First-principles data

formula, system, method, remark, result
O interstitial in low-density amorphous InGaZnO₄ (5.53 g/cm³), "at a site where it rests at charge 0 as a peroxide ion, with O bonded to Zn at 2.00 Å, Ga at 2.05 Å, In at 2.38 Å, and O bonded to Zn at 1.97 Å, Zn at 2.11 Å", HSE06 (relaxed in HSE06), "a learned potential made the glass; not checked against measurements, and a related check on crystals missed; one site in one model; includes a lasting rearrangement of the glass", effective correlation energy U_eff -0.71 eV
2-atom Cu cluster on α-SiO₂(101) (cristobalite) with a surface F density of 4.9 nm⁻², "lowest-energy structure found, unreacted with the surface", HSE06+D3(BJ)//r2SCAN+rVV10, the same calculation in r2SCAN+rVV10 missed its lab check, energy gain per atom on clustering of isolated adatoms (positive if clustering is favorable) 0.96 eV; energy to remove one atom from the cluster as an isolated adatom 1.93 eV; E_b = (E_slab + n E_atom − E_cluster/slab)/n 1.18 eV